DFT results

At the r2SCAN level, Pb2CN2Cl2 (C2/m, #12) shows a K0 of 40 GPa.
According to MS-B86bl, Hf substituting for Mo in D019 MoCo3 (P63/mmc) (1 in 6) (remark: doubtful: it includes the strain energy of another functional's geometry) has a substitutional energy of -1.10 eV.
According to HSE12, a two-dimensional structure of PbClI (P3m1, #156) (2 layers) has a calculated band gap of 3.87 eV.
At the r2SCAN level, B11 TiAu (P4/nmm) shows an a of 3.325 Å, a cell parameter along the c axis of 6.087 Å, a volumetric mass density of 12.08 g/cm^3, an average distance from each atom to its closest neighbor of 2.719 Å and a minimum atomic pair distance r_min of 2.719 Å. Measurements on TiAu (P4/nmm) find a = 3.33 Å (TiCu type (B11), room-temperature phase).